{"formula": "Fe₂(AsO₄)Cl", "sg": "I4₁/a", "xc": "r2SCAN+U", "E_form [eV per atom]": -1.41}
{"formula": "Fe2Ge", "sg": "P6/mmm", "xc": "r2SCAN", "net magnetic moment μ [Bohr magnetons per atom]": 0.00}